Computed values

amorphous InGaZnO₄, Zn atom (bonded to 4 O at 1.93 to 1.96 Å), pristine, quenched model 5 by HSE06 on r2SCAN geometries (remark: such values missed their lab check; a learned potential made the glass) => C_Q(⁶⁷Zn) -14.1 MHz